* AsPTe₃ in C2/m, no. 12, two-dimensional (2D) nanosheet, 1 layer: HSE06@PBE electron affinity 3.95 eV
* LiPtF₆ in R3̄, no. 148, neutral F self-interstitial, 32-atom cell, from the pure elements: PBEsol formation energy 1.30 eV